Simulation summary

Crystal, Space group, Case, Theory, Remark, Result
PbSnPd4YMg, C2/m, at 20 GPa, DFT-r2SCAN, -, cell parameter a 15.01 Å; length of lattice vector b 4.504 Å; lattice parameter c 7.835 Å; D_calc 11.00 g/cm³; mean distance to the closest neighbouring atom 2.675 Å; shortest Pd nearest-neighbour distance 2.579 Å
copper lead fluoride CuPbF6, P-3, -, DFT-PBEsol, doubtful, cell parameter a 5.239 Å; lattice parameter c 14.73 Å; D_calc 5.473 g/cm³; mean distance to the closest neighbouring atom 1.998 Å
AlIn2AsSb2, F222, +1% uniaxial strain along [001], DFT-r2SCAN, -, cell parameter a 3.114 Å; length of lattice vector b 7.873 Å; lattice parameter c 24.25 Å; D_calc 6.424 g/cm³; mean distance to the closest neighbouring atom 2.826 Å; shortest In nearest-neighbour distance 2.847 Å
C4H12Br4CuN2, C2/c, at 3 GPa, HSE06+D3, -, cell parameter a 10.42 Å; length of lattice vector b 6.536 Å; lattice parameter c 15.40 Å; D_calc 3.171 g/cm³; mean distance to the closest neighbouring atom 1.351 Å; shortest N nearest-neighbour distance 1.031 Å